First-principles data

- uncovered (100) face of copper, surface Cu atom (bonded to 8 Cu, and to Cl of the adsorbate; 0.1 Å above the adsorbate-free surface's top heavy atom; one of 4 alike) beside adsorbed atomic Cl, surface concentration Γ = 0.99 nm⁻²: RPBE ΔSCF on r2SCAN+rVV10 geometries BE(Cu 2p3/2) relative to the Fermi edge with single-line experimental calibration 932.51 eV, Cu 2p3/2 chemical shift referenced to the substrate's own Cu 2p3/2 line -0.30 eV